Simulation summary

At the PBE0@PBE level, an ultrathin sheet of HfSn$_{3}$Se$_{6}$S$_{2}$ (+1.5% biaxial strain in its plane) shows an E$_{vac}$ − E$_{CBM}$ of 5.38 eV. According to DFT-r2SCAN, a sheet of Hf2Te3S3 (+3% biaxial strain in its plane) (remark: doubtful) has an E$_{vac}$ − E$_{CBM}$ of 4.47 eV. According to DFT-PBE, a sheet of Mo2SSe3 (+1.6% uniaxial strain along a shortest lattice vector) (remark: doubtful) has an E$_{vac}$ − E$_{CBM}$ of 3.91 eV. According to HSE06@PBE, an ultrathin sheet of AlP has an E$_{vac}$ − E$_{CBM}$ of 2.66 eV. According to DFT-r2SCAN, an ultrathin sheet of ordered GaSe$_{0.5}$S$_{0.5}$ (remark: doubtful) has an E$_{vac}$ − E$_{CBM}$ of 3.49 eV. At the HSE06@PBE level, an ultrathin sheet of ordered In$_{0.75}$Ga$_{0.25}$Se$_{0.75}$S$_{0.25}$ (-0.75% biaxial strain in its plane) shows an E$_{vac}$ − E$_{CBM}$ of 3.91 eV. According to DFT-PBEsol, an ultrathin sheet of HfW$_{2}$S$_{3}$Se$_{3}$ (+0.5% biaxial strain in its plane) (remark: doubtful) has an E$_{vac}$ − E$_{CBM}$ of 5.38 eV. According to r2SCAN+rVV10, an ultrathin sheet of GeSb$_{2}$SeTe$_{3}$ (remark: doubtful) has an E$_{vac}$ − E$_{CBM}$ of 5.24 eV. At the DFT-HSE06 level, an ultrathin sheet of GeSe (+1.5% biaxial strain in its plane) shows an E$_{vac}$ − E$_{CBM}$ of 3.30 eV. According to HSE06@PBE, a sheet of SnGeSb4Te8 (remark: doubtful) has an E$_{vac}$ − E$_{CBM}$ of 4.72 eV. At the DFT-r2SCAN level, an ultrathin sheet of ordered WSe$_{1.5}$Te$_{0.5}$ (+0.75% uniaxial strain in its plane, at right angles to a shortest lattice vector) (remark: doubtful) shows an E$_{vac}$ − E$_{CBM}$ of 3.91 eV. According to SCAN, a sheet of ZrPtSe2Te2 (remark: doubtful) has an E$_{vac}$ − E$_{CBM}$ of 4.53 eV. At the DFT-PBEsol level, a sheet of Hf4TiSe10 shows an E$_{vac}$ − E$_{CBM}$ of 5.28 eV. At the DFT-r2SCAN level, an ultrathin sheet of InS (+6% biaxial strain in its plane) shows an E$_{vac}$ − E$_{CBM}$ of 4.96 eV. At the DFT-PBE level, an ultrathin sheet of GdYBr$_{6}$ (+1% biaxial strain in its plane) shows an E$_{vac}$ − E$_{CBM}$ of 5.24 eV. At the DFT (LDA) level, a sheet of ZrSeTe (remark: doubtful) shows an E$_{vac}$ − E$_{CBM}$ of 5.57 eV.